Computed values

formula  space group  case  theory  result
RuIr5  C2/m  (100) slab, 4.4-Å-thick slab  DFT-r2SCAN  calculated bandgap energy 0.0 eV
TiSi3C4  P3m1  point defect Ti_i^{×}, 32-atom supercell, referenced to the pure elements  DFT-PBEsol  ΔE_f 3.1 eV
MgZnGeO4  C2/m  -  MACE-MPA-0 (machine-learned potential)  B_0 109 GPa
TaNbP2  Pmm2  (010) slab, 8.3-Å-thick slab  DFT-PBEsol  avg. NN distance r_NN 2.460 Å; z_max − z_min of the slab's atomic positions 6.603 Å; shortest interatomic distance 2.375 Å